Compound, System, Functional, Remark, Result
InGaZnO4 (R3m) with Sb on 25% of the Zn sites (3.1×10²¹ cm⁻³), "crystal with Ga and Zn in separate layers, periodic array of neutral dopants, at the undoped r2SCAN lattice, site symmetry m, no spin-orbit coupling", HSE06 on r2SCAN geometries, this method missed its lab check, optical effective mass along c (undoped host with as many electrons in rigid bands) 1.05 m_e; optical effective mass perpendicular to c (undoped host with as many electrons in rigid bands) 0.532 m_e
4H polytype of SiC (P6₃mc) in which antimony occupies 1.56% of the silicon sites (7.6×10²⁰ dopants per cm³), "periodic array of neutral dopants, site beside 4 C (hexagonal), at the undoped r2SCAN lattice, site symmetry 3m, no spin-orbit coupling", r²SCAN, "the same calculation in HSE06 missed its lab check; another form is close in energy, and other methods may prefer it", optical effective mass along c (undoped host with as many electrons in rigid bands) 0.556 m_e; optical effective mass perpendicular to c (undoped host with as many electrons in rigid bands) 0.375 m_e
GaN (space group P63mc) with 1.39% Si occupancy of the Ga sites (6.1×10²⁰ Si atoms per cm³), "periodic array of neutral dopants, at the undoped r2SCAN lattice, no spin-orbit coupling", TASK on r2SCAN geometries, the same calculation in HSE06 missed its lab check, optical effective mass along c (undoped host with as many electrons in rigid bands) 0.333 m_e; optical effective mass perpendicular to c (undoped host with as many electrons in rigid bands) 0.379 m_e
P63mc phase of ZnO incorporating 1.2×10²¹ Ge atoms per cm³ in place of 2.78% of its Zn atoms, "periodic array of neutral dopants, at the undoped r2SCAN lattice, no spin-orbit coupling", LAK on r2SCAN geometries, the same calculation in HSE06 missed its lab check, optical effective mass along c (undoped host with as many electrons in rigid bands) 0.549 m_e; optical effective mass perpendicular to c (undoped host with as many electrons in rigid bands) 0.567 m_e
Si3Ge (P-4m2) with B on 4.17% of the Si sites (1.5×10²¹ cm⁻³), "ordered alloy, periodic array of neutral dopants, site beside 4 Si, at the undoped r2SCAN lattice, site symmetry -42m, no spin-orbit coupling", LAK on r2SCAN geometries, "the same calculation in HSE06 missed its lab check; another form is close in energy, and other methods may prefer it", optical effective mass along c (undoped host with as many holes in rigid bands) 0.390 m_e; optical effective mass perpendicular to c (undoped host with as many holes in rigid bands) 0.388 m_e
2H-MoS2 (P63/mmc) with V on 12.5% of the Mo sites (2.3×10²¹ cm⁻³), "bulk layered crystal, periodic array of neutral dopants, at the undoped r2SCAN+rVV10 lattice, no spin-orbit coupling", HSE06 on r2SCAN+rVV10 geometries, this method missed its lab check, optical effective mass along c (undoped host with as many holes in rigid bands) 1.16 m_e; optical effective mass perpendicular to c (undoped host with as many holes in rigid bands) 0.786 m_e
P63mc phase of ZnO incorporating 2.6×10²¹ Al atoms per cm³ in place of 6.25% of its Zn atoms, "periodic array of neutral dopants, at the undoped r2SCAN lattice, no spin-orbit coupling", LAK on r2SCAN geometries, the same calculation in HSE06 missed its lab check, optical effective mass along c (undoped host with as many electrons in rigid bands) 0.567 m_e; optical effective mass perpendicular to c (undoped host with as many electrons in rigid bands) 0.586 m_e
R3m phase of InGaZnO4 with tantalum impurities occupying 6.25% of the indium lattice sites (7.7×10²⁰ per cm³), "crystal with Ga and Zn in separate layers, periodic array of neutral dopants, at the undoped r2SCAN lattice, no spin-orbit coupling", LAK on r2SCAN geometries, the same calculation in HSE06 missed its lab check, optical effective mass along c (undoped host with as many electrons in rigid bands) 0.604 m_e; optical effective mass perpendicular to c (undoped host with as many electrons in rigid bands) 0.456 m_e
InGaZnO4 (R3m) with Ge on 25% of the Ga sites (3.1×10²¹ cm⁻³), "crystal with Ga and Zn in separate layers, periodic array of neutral dopants, at the undoped r2SCAN lattice, no spin-orbit coupling", r²SCAN, the same calculation in HSE06 missed its lab check, optical effective mass along c (undoped host with as many electrons in rigid bands) 1.01 m_e; optical effective mass perpendicular to c (undoped host with as many electrons in rigid bands) 0.561 m_e
ZnO (P63mc) with In on 2.78% of the Zn sites (1.2×10²¹ cm⁻³), "periodic array of neutral dopants, at the undoped r2SCAN lattice, no spin-orbit coupling", TASK on r2SCAN geometries, the same calculation in HSE06 missed its lab check, optical effective mass along c (undoped host with as many electrons in rigid bands) 0.447 m_e; optical effective mass perpendicular to c (undoped host with as many electrons in rigid bands) 0.467 m_e
ZnO (P63mc) with Ti on 6.25% of the Zn sites (2.6×10²¹ cm⁻³), "periodic array of neutral dopants, at the undoped r2SCAN lattice, no spin-orbit coupling", r²SCAN, the same calculation in HSE06 missed its lab check, optical effective mass along c (undoped host with as many electrons in rigid bands) 0.570 m_e; optical effective mass perpendicular to c (undoped host with as many electrons in rigid bands) 0.592 m_e
GaN (P63mc) with Be on 1.39% of the Ga sites (6.1×10²⁰ cm⁻³), "periodic array of neutral dopants, at the undoped r2SCAN lattice, no spin-orbit coupling", r²SCAN, the same calculation in HSE06 missed its lab check, optical effective mass along c (undoped host with as many holes in rigid bands) 1.53 m_e; optical effective mass perpendicular to c (undoped host with as many holes in rigid bands) 1.45 m_e